Computed values

[r2SCAN] Ni8Si2As (Immm): states at the Fermi level = 0.47 per eV per atom
[r2SCAN] Ti2VAuC (P4/mmm): mean Bader basin volume (Ti) = 9.7 Å³, mean Bader basin volume (V) = 10.8 Å³, mean Bader basin volume (Au) = 27.3 Å³, mean Bader basin volume (C) = 12.4 Å³
[r2SCAN] Y2Rh2Au (P4/mbm): bulk modulus = 117 GPa
[r2SCAN] La2CrNi3As4 (P-4m2) (remark: metallic, and in good metals electrons carry most of the heat): bulk over shear modulus = 2.09, longitudinal sound speed = 4.89 km/s, transverse sound speed = 2.64 km/s, mean sound speed = 2.95 km/s, Debye temperature = 337 K, minimum lattice thermal conductivity = 0.83 W/(m K)
[r2SCAN+U shifted to the HSE06 gap] CoGa2GeO6 (C2/c): refractive index at 589 nm (at 5° from a) = 1.93, refractive index at 589 nm (along b) = 1.96, refractive index at 589 nm (nearly perpendicular to the ab plane) = 1.96
[HSE06] C12H14Br2CdN2 (P21/c): computed least direct gap = 4.55 eV, computed band gap with spin-orbit coupling = 4.21 eV
[r2SCAN] Cs3Na2AgF9 (P-3m1): nearest neighbours (Ag–F) = 2.02 Å, nearest neighbours (Na–F) = 2.20 Å, nearest neighbours (Cs–F) = 2.98 Å
[r2SCAN] BaLa4Al5 (P4/mmm): resistivity times mean free path along worst axis = 89.3 ×10⁻¹⁶ Ω m²